First-principles data

compound & case & theory & principal ¹³C hyperfine coupling constant of smallest magnitude [MHz] & A(¹³C) principal value (second largest in magnitude) [MHz] & ¹³C hyperfine principal value A$_{zz}$ (largest in magnitude) [MHz] & core-polarization contribution to the ¹³C isotropic hyperfine coupling constant [MHz] \\
\hline
cubic diamond (C) & nitrogen-magnesium pair (N$_{\mathrm{C}}$–Mg$_{\mathrm{C}}$), charge +1, spin 1, about C3v symmetry, nucleus: C with 4 C at 1.52 to 1.55 Å, 2.32 Å from the atom with the most spin, mean of 6 alike & HSE & 9.37 & 9.51 & 17.1 & -2.43 \\
4H-SiC & oxygen-scandium pair (O$_{\mathrm{i}}$–Sc$_{\mathrm{Si}}$), 4H polytype, charge 0, spin 1/2, on the quasi-cubic site of Si, about Cs symmetry, nucleus: C with 4 Si at 1.88 to 1.89 Å, 2.87 Å from the atom with the most spin, mean of 2 alike & HSE & 16.0 & 16.5 & 30.1 & -4.55 \\